Calculated properties

Calculations on monoclinic Al4GaInN2As4 [Cm] with AM05 (remark: doubtful: it includes the strain energy of another functional's geometry) yield an excess enthalpy over a mechanical mixture of P3m1 InAl2NAs2 and P3m1 GaAl2NAs2 of -4.908 meV/atom.